Q: What does DFT-LDA give for AlLaSi [#187] (remark: doubtful)?
A: The mean magnitude of the group velocity on the Fermi surface is 4.051 10⁵ m/s.

Q: What does r2SCAN meta-GGA give for L12 Pd3Fe (remark: doubtful)?
A: The mean magnitude of the group velocity on the Fermi surface is 3.746 10⁵ m/s.

Q: What does HSE06 hybrid DFT give for SnP3 [Pmm2] (on the lattice of SnAs3) (remark: doubtful)?
A: The mean magnitude of the group velocity on the Fermi surface is 7.921 10⁵ m/s.

Q: What does r2SCAN meta-GGA give for CaAu [#63] (remark: doubtful)?
A: The mean magnitude of the group velocity on the Fermi surface is 5.364 10⁵ m/s.